Formula & Case & Functional & Remark & E$_t$ − E$_v$ (0/-1), a-Si$_4$O$_5$N$_2$ [eV] & E$_c$ − E(0/-1), amorphous Si$_4$O$_5$N$_2$ [eV] \\
\hline
interstitial H near the Si$_4$O$_5$N$_2$/Si(001) interface & 2.4 Å into Si from interface 1, 2 Si bonds at q = +1, 1 Si bonds at q = -1 & HSE06 & one site in one model; a metastable level; its depth differs with its charge; this method missed its lab check & 3.20 & 2.80 \\